MgZr3 (Pmm2) by MS1 => mean Fermi velocity ⟨vF⟩ 1.990 10⁵ m/s
La3Zn2Ga (Cmmm, no. 65) by BEEF-vdW => V/N 27.2 Å³/atom
MgHg3S2Te2 (Amm2, no. 38) by DFT-HSE06 => V/N 29.8 Å³/atom
hexagonal diamond Si (P63/mmc, no. 194), +1.5% isotropic strain within the (10-10) plane by PET-OMAD-S (machine-learned potential) => E(ε) − E(0) 5.050 meV per atom, direction-averaged in-plane stress σip (positive for tension) 2.661 GPa